DFT (PBEsol) predicts that Mn$_{6}$NiPdPt$_{2}$ (P4mm) (remark: doubtful) has an electronic DOS in a window of about ±0.4 eV centered on the Fermi energy of 0.893 states/eV per atom, a spin polarization near E$_{F}$ of 1.47 % and a largest on-site spin moment of 3.770 Bohr magnetons.